First-principles data

gas-phase reaction PF3 → PF2 + F
functional: PBE0-D3(BJ)
ΔH_r(T = 298 K): 527.4 kJ mol⁻¹
reaction entropy change, ΔS_r, at 298 K and 1 bar: 148 J/(mol K)

amorphous InGaZnO4 (cooled at 3 K/ps), Ga atom (bonded to 4 O; 2.60 Å from the defect) at interstitial H (charge +1; as a hydroxyl; nearest metals Zn at 2.6 Å, Ga at 2.6 Å, Zn at 2.7 Å, In at 2.8 Å and In at 3.2 Å)
functional: HSE06 on r2SCAN geometries
remark: such values missed their lab check; a learned potential made the glass; includes a lasting rearrangement of the glass
⁷¹Ga quadrupole coupling C_Q (eQV_zz/h): 13.9 MHz

gaseous GeEt2Cl2, name: dichlorodiethylgermane
functional: PBE0-D3(BJ)//ωB97X-D3(BJ)
remark: not checked against measurements
vertical ionization energy: 9.80 eV
adiabatic IP: 9.23 eV
EA (adiabatic): 0.67 eV
vertical detachment energy of the anion: 2.60 eV

the first transition state in the aqueous cleavage of the Ga-O bond of Ga(OH)2(H2O)-OSi(OH)3 (a cluster model of a silicate of Ga) by HCl, 3 further explicit waters, etchant at 1 mol/L, its parts already together, a path on which the metal first binds the new group; at this point: Ga-Cl forms
functional: B3LYP-D4/C-PCM
Ga–O_LG distance (LG: leaving group): 1.821 Å
imag. freq. (abs. value): 76 cm-1
forming Ga–Cl bond distance: 2.949 Å
entering group–reaction centre–leaving group angle: 91 degrees

reaction Al(acac)(CH3)2* → Al(acac)(CH3)* + CH3* on Al/Co-terminated CoAl(110), acac: acetylacetonate
functional: RPBE//rev-vdW-DF2
remark: the program warned about an electronic state
apparent activation energy relative to the gas-phase reactant: 0.70 eV

reaction Rh(MeCp)(chd)* → Rh(cyclo[C(CH2)CHCHCHCH])(chd)* + H* on Rh(211), chd: 1,3-cyclohexadiene
functional: harmonic transition-state theory on r2SCAN+rVV10//rev-vdW-DF2
remark: the same calculation in rev-vdW-DF2 missed its lab check on barriers; a bond is so stretched that an adsorbate may be little more than its pieces; the slab's lower magnetic state isn't used
log10 k_b (s⁻¹ per site, unit coverages) at 300 °C: -6.5

4H-SiC, substitutional iridium impurity at the carbon site, lattice site of multiplicity 2 and Wyckoff letter a, bonded to 4 Si, bond lengths averaging 1.89 Å
functional: DD-RSH-CAM
remark: spin-orbit coupling matters here, and is left out; less sure for a partly filled d or f shell
(1+/1−) level relative to the valence band maximum: 2.69 eV
(1+/1−) level's depth below the conduction band minimum: 0.65 eV

Al-terminated θ-CuAl2(110) with 8.0 N atoms per nm², deposited at random and annealed, mean of 2 samples, cut with its top layer 1.35 Å above the next (Al) layer, termination variant 1, 163 Å² surface cell
functional: LAK + Boltzmann transport
remark: the same calculation in r2SCAN missed its lab check on pure metals
degree of diffuse electron scattering, 1 - p (0 when purely specular): 0.911
resistivity increase due to surface scattering times film thickness, per surface, for thick films, averaged over the direction of current flow: 12.24 μΩ cm nm
(ρ − ρ_bulk)·d per surface of a thick film, current parallel to [001]: 11.46 μΩ cm nm
(ρ − ρ_bulk)·d per surface of a thick film, current parallel to [1-10]: 13.03 μΩ cm nm

SiH2(NMe2)2 adsorbed on hydroxylated α-Al2O3(0001), with 15.3 bridging OH per nm², coverage 0.73 × 10¹⁴ cm⁻², molecular state
functional: r2SCAN+rVV10
remark: not checked against measurements
E_ads (negative for stable adsorption): -0.68 eV

isolated neutral Ni–Os diatomic system, screened-to-unscreened ratio of the internuclear potential, for the lowest state found
functional: scalar-relativistic r2SCAN
remark: not checked against measurements; lacks spin-orbit coupling, which matters here
screening function at an interatomic distance of 1.6 Å: 0.000201
screening function at an interatomic distance of 1.8 Å: -5.8e-05
screening function at an interatomic distance of 2 Å: -0.000163

rock salt Al0.75Sc0.25N with P on 8.33% of the anion sites, zero stress, one Al36Sc12P4N44 special quasirandom structure (SQS)
functional: HSE06 on r2SCAN+rVV10 geometries
remark: the same calculation in r2SCAN+rVV10 missed its lab check
energy relative to the wurtzite-type (B4) structure: 296.0 meV per formula unit

acid–base equilibrium [Zn(C2H3N3)(H2O)5]²⁺ ⇌ H⁺ + [Zn(C2H2N3)(H2O)5]⁺ in aqueous medium, ligand, in any protonation state: 1,2,4-triazole
functional: PBE0-D3(BJ)/SMD//B3LYP-D4 with 12 explicit outer waters
remark: the same calculation in ωB97M-V/SMD missed its lab check; the method's mean absolute error on like measurements is 2.2 log units
acid dissociation constant (pKa) at 25 °C: 6.5

a-InGaZnO (In:Ga:Zn = 5:1:3), In atom (bonded to 5 O; 2.44 Å from the defect) at interstitial H (charge -1; as a hydroxyl; nearest metals In at 2.4 Å, In at 2.6 Å, In at 2.6 Å, Ga at 2.7 Å and In at 3.0 Å)
functional: DFT-r2SCAN
remark: such values missed their lab check, which had only other elements; a learned potential made the glass; the structure isn't a minimum in HSE06; it may ionize in a larger cell; metals trap two of the electrons, and in HSE06 such forms are almost never as stable as charge +1
¹¹⁵In nuclear quadrupole coupling constant (C_Q): -86 MHz
asymmetry parameter η of the electric field gradient tensor: 0.21

amorphous Ga-Zn mixed oxide with a molar Ga-to-Zn ratio of 1:2, O atom (bonded to 2 Ga and 2 Zn at 1.86 to 2.15 Å), non-defective cell, melt-quench realization 1
functional: LAK on r2SCAN geometries
remark: such values missed their lab check; a learned potential made the glass; the sign means little, as η is near 1
¹⁷O NMR quadrupolar coupling parameter C_Q: -1.94 MHz

H interstitial in amorphous Ga2O3, model 5 (180 atoms/cell)
functional: HSE06 (relaxed in HSE06) + transition-state theory with r2SCAN prefactors
remark: a learned potential made the glass; the activation energy is too high, to judge by measurements
activation energy for defect diffusion (charge +1, 100–400 °C): 1.38 eV
lg(D_0 / cm² s⁻¹), charge state +1, Arrhenius fit over 100–400 °C: -1.3

a-InGaZnO (In:Ga:Zn = 4:1:1), O atom (bonded to 4 In; 3.92 Å from the defect) at an O vacancy holding one H (charge -1; as H on metal; the missing O was bonded to 4 In; nearest metals Ga at 1.7 Å, In at 1.7 Å, In at 1.8 Å, In at 3.2 Å and Zn at 3.6 Å)
functional: HSE06 on r2SCAN geometries
remark: such values missed their lab check; a learned potential made the glass; it may ionize in a larger cell; metals trap two of the electrons, and in HSE06 such forms are almost never as stable as charge +1
¹⁷O NMR quadrupolar coupling parameter C_Q: -2.59 MHz

BaCuSb (P63/mmc)
functional: DFT-r2SCAN
remark: without dispersion, so weakly bound layers or chains may lie too far apart
a: 4.595 Å
c: 9.593 Å
measured: a = 4.614, c = 9.412 Å (BeZrSi type)

amorphous SiO2 with 4.1 OH groups per square nanometer, reaction OH* + EtSH → SEt* + H2O (surface group's replacement), 1.45 nm² supercell
functional: HSE06-D3(BJ)//r2SCAN+rVV10
remark: not checked against measurements; one patch of a glass that a learned potential made
adsorption energy prior to reaction, negative for binding: -0.86 eV
reaction energy after desorption of the gaseous product, relative to the separated reactants: 0.58 eV
energy change from the separated reactants to the separated products, at the energetically preferred site found: 0.23 eV
ΔE_rxn from the separated reactants to the adsorbed products, prior to desorption: 0.17 eV
energy needed to release the adsorbed product into the gas phase: 0.40 eV

NaCl-type AlN with Sc substituting 58.3% of the cations, zero stress, one Sc28Al20N48 special quasirandom structure (SQS)
functional: r2SCAN+rVV10
average Bader charge of Al: 2.51 e
average Bader charge of Sc: 1.89 e
average Bader charge of N: -2.15 e

pristine tungsten (110) surface, one impact of a neutral 50 eV Ar atom, normally incident, aimed 0.87 Å from a top-layer W atom and 0.84 Å from one 2.1 Å deep, substrate temperature 0 K, depths relative to the highest substrate atom, negative above it
functional: r2SCAN molecular dynamics
remark: one trajectory, not a mean
potential energy change at 115.3 fs: 15.34 eV
potential energy change at 367.3 fs: 7.34 eV

bond cleavage in CO2* yielding CO* + O* on ε-TaN(10-11) terminated by N atoms
functional: r2SCAN+rVV10//rev-vdW-DF2
remark: not checked against measurements
ΔE of reaction with adsorbates at infinite separation: -0.93 eV

cerium-doped ZrO2 in the polar Pca2_1 phase, Ce on 6.25% of cation sites, Zr30Ce2O64 SQS (one configuration), (001) film, in-plane strain -2% biaxial, single domain, long axis labelled 1, polarization axis labelled 3 with its sense taken from the fluorite parent
functional: r2SCAN+rVV10
remark: not checked against measurements
piezoelectric tensor component e33: -1.11 C/m²
piezoelectric tensor component e31: -0.83 C/m²
piezoelectric tensor component e32: -1.99 C/m²
piezoelectric tensor component e15: -0.02 C/m²
piezoelectric tensor component e24: 0.86 C/m²

gas-phase reaction NHCHCHNH → NHCHCNH + H
functional: a collision-limit estimate on ωB97M(2)//PBE0-D3(BJ) with Lindemann falloff
remark: not checked against measurements
log10(k_max / s⁻¹) at 300 °C in 100 Pa N2, with k_max an upper bound on the rate constant: -19.1

gas-phase dissociative electron attachment e⁻ + Si(OH)(OtBu) → Si(OtBu) + OH⁻
functional: r2SCAN-D4//ωB97X-D3(BJ)
remark: not checked against measurements
thermochemical reaction threshold ΔE(0 K): 3.53 eV